First-principles data

The (310) surface of Hf4NbN4 [I4/m] was studied in DFT-r2SCAN, where its surface formation energy equals 1.8 J m⁻².

Within DD-r2SCANH with spin-orbit coupling, Pb2TeO5 [C2/c, no. 15] is found to have a DD-r2SCANH minimum direct gap minus fundamental gap of 0.29 eV.

Sc2AgSe [P63/mmc, no. 194] was studied in DFT-r2SCAN, where its net magnetization equals 0.0 μ_B/atom.

Within DFT-r2SCAN, the (111) surface of Sc6Os7Al16 [Fm-3m] (remark: on the Sc side of (111), C next to Sc, H to Al and Sc) is found to have a final-state energy for CH4 dissociation onto adjacent sites (r2SCAN) of -1.11 eV.